* TiMn2As4 (C2/m): r²SCAN 3d orbital population per Ti atom (occupied states) 2.9, occupied Ti 3d band center relative to the Fermi level -2.27 eV, 3d orbital population per Mn atom (occupied states) 5.6, occupied Mn 3d band center relative to the Fermi level -3.05 eV, 4s orbital population per As atom (occupied states) 1.7, occupied As 4s band center relative to the Fermi level -11.06 eV
* BaInGa<sub>3</sub> (I4mm, #107): r²SCAN 4s orbital population per Ga atom (occupied states) 1.2, occupied Ga 4s band center relative to the Fermi level -6.22 eV, 4p orbital population per Ga atom (occupied states) 2.2, occupied Ga 4p band center relative to the Fermi level -3.11 eV
* CrNbTe<sub>5</sub> (P2<sub>1</sub>/m, #11): r2SCAN+rVV10 3d orbital population per Cr atom (occupied states) 4.9, occupied Cr 3d band center relative to the Fermi level -2.19 eV, 4d orbital population per Nb atom (occupied states) 4.3, occupied Nb 4d band center relative to the Fermi level -3.01 eV, 5s orbital population per Te atom (occupied states) 1.8, occupied Te 5s band center relative to the Fermi level -11.53 eV
* SnSb2O3Br2 (P21/m): r2SCAN+rVV10 5s orbital population per Sn atom (occupied states) 1.7, occupied Sn 5s band center relative to the valence band maximum -4.12 eV, 5p orbital population per Sn atom (occupied states) 1.2, occupied Sn 5p band center relative to the valence band maximum -2.77 eV, 5s orbital population per Sb atom (occupied states) 1.6, occupied Sb 5s band center relative to the valence band maximum -6.70 eV